Simulation summary

crystal, space group, system, theory, remark, energy of formation [eV per atom]
Co2PtPdCu2, P-4m2, -, BEEF-vdW, doubtful: it includes the strain energy of another functional's geometry, 0.53
Ti2Nb2MoCo3, P4mm, 2 + 2 superlattice, PBEsol, -, -0.18
La2Au8InAg, P-4m2, 1 + 1 superlattice, WC, doubtful: it includes the strain energy of another functional's geometry, -0.47
BaAuGa, Pnma, -, LDA, doubtful: it includes the strain energy of another functional's geometry, -0.61
Sc4As2BiSb, R-3m, superlattice period 2 + 2, PET-OMat-S (machine-learned potential), -, -1.06
TlRbLi2Te2, P4mm, -, PBEsol, -, -0.84
PtCo4, I4/m, -, MACE-MPA-0 (machine-learned potential), -, -0.04
HfTiV4Mo2N4, Pmm2, superlattice period 1 + 1, LDA, doubtful: it includes the strain energy of another functional's geometry, -1.22
CoAgCu4, C2/m, superlattice period 2 + 2, MACE-MPA-0 (machine-learned potential), -, 0.17
BaSr3In4P4, I4mm, -, HSE06, -, -0.77
Fe2PtPdGe2, P4mm, -, PET-OMat-S (machine-learned potential), -, -0.24
Ta2Mo2CoIrRh2, Pmmm, superlattice period 2 + 2, HSE06, -, -0.28